1. Cu impurity at the bcc Mo Σ5 (310)[001] symmetric tilt GB, substituted for Mo, areal solute concentration 6.37 atoms/nm²: DFT-r2SCAN (remark: the solute changed the boundary's structure) nearest-neighbor Cu-Mo distance (shortest) 2.51 angstrom, Cu solute Bader net charge -0.69 e, additional expansion perpendicular to the boundary plane vs. the clean boundary -0.43 angstrom